{"formula": "monoclinic HfI4", "sg": "C2/c, monoclinic", "case": "Ho_Hf defect, in the growth that favours it most", "xc": "r²SCAN+rVV10 with HSE06 band edges", "remark": "further charges may be stable", "E_f(q = +1, EF = E_VBM) [eV]": 1.88, "E_f(q = 0, EF = E_VBM) [eV]": 1.56, "E_f(q = -1, EF = E_VBM) [eV]": 2.69}
{"formula": "Sr-hardystonite (Sr2ZnSi2O7)", "case": "V_Sr defect", "xc": "r²SCAN with HSE06 band edges", "remark": "further charges may be stable", "(-1/-2) charge transition level above the VBM [eV]": 1.96, "(-1/-2) charge transition level below the CBM [eV]": 3.85}
{"formula": "tetragonal Ba2ZnO2F2(105) surface", "sg": "I4/mmm, tetragonal", "case": "terminated by a half-occupied layer of O, with BaF beneath, from the bulk band edges", "xc": "DFT (r2SCAN)", "electron affinity [eV]": 0.8}
{"formula": "orthorhombic MnB4", "sg": "Pnnm, orthorhombic", "case": "V_B (q = 0) defect, site 4g at 0.23 0.68 0, B-rich", "xc": "DFT (r2SCAN)", "formation energy before relaxation [eV]": 1.75, "variation of the total magnetic moment [Bohr magnetons]": 0.5}
{"formula": "HfZrO4", "sg": "Pc", "case": "Sc on Hf's site next to Ta on Hf's site, an ordered alloy", "xc": "PBE0", "remark": "some electrons of Sc_Hf–Ta_Hf(-4) may be the host's own; some electrons of Sc_Hf–Ta_Hf(-5) may be the host's own", "(-4/-5) charge transition level above the VBM [eV]": 5.97}
{"formula": "cubic YSc3O6", "sg": "Ia-3, cubic", "case": "Zr_Y defect, in the growth that favours it most", "xc": "r²SCAN with HSE06 band edges", "defect formation energy at mid-gap [eV]": -1.67}
{"formula": "rhombohedral GdTi6Sn4(01-12) surface", "sg": "R-3m, rhombohedral", "case": "Sn-terminated, with 2 Ti beneath", "xc": "DFT (r2SCAN)", "vertical relaxation of surface tin (negative towards the centre of the slab) [Å]": -0.03}
{"formula": "3C-GaP", "case": "(V_Ga + Si_Ga) complex", "xc": "hybrid DFT (HSE06)", "remark": "Si_Ga–v_Ga can rearrange into a lower defect; v_Ga can rearrange into a lower defect", "Eb (energy cost of separating the pair) for EF at the VBM [eV]": 0.14, "Eb (energy cost of separating the pair) for EF at midgap [eV]": 1.09, "Eb (energy cost of separating the pair) for EF at the CBM [eV]": 1.09, "Eb (energy cost of separating the pair) for neutral pair from neutral constituents [eV]": 2.28}
{"formula": "CoNi4", "sg": "R-3m", "case": "(01-12) surface, ending in Ni over Ni and Co", "xc": "DFT (r2SCAN)", "vertical relaxation of surface nickel (negative towards the centre of the slab) [Å]": -0.11}
{"formula": "Y3Co2", "sg": "Pnnm", "case": "(010) surface, ending in Co over Y", "xc": "DFT (r2SCAN)", "WF [eV]": 3.5}
{"formula": "ScNbCo2Bi2", "sg": "Pmn21", "case": "(100) surface, ending in ScNbCo2Bi2 over ScNbCo2Bi2", "xc": "DFT (r2SCAN)", "vertical relaxation of surface scandium (negative towards the centre of the slab) [Å]": -0.06, "vertical relaxation of surface niobium (negative towards the centre of the slab) [Å]": -0.28, "vertical relaxation of surface bismuth (negative towards the centre of the slab) [Å]": 0.26}
{"formula": "bixbyite In2O3", "case": "diffusion of interstitial W, q = +4", "xc": "RPA+ on r²SCAN's orbitals", "remark": "In r2SCAN a form with the displaced host atom further from the guest, or the host further rearranged, lies up to 1.2 eV below the lowest compact form; If the spin changes on the way, to 2 unpaired electrons, the barrier in r2SCAN could be as low as 1.58 eV; If the spin changes on the way, to 2 unpaired electrons, the barrier in HSE06 could be as low as 1.50 eV; this method missed its lab check", "activation energy for 3D migration [eV]": 1.95}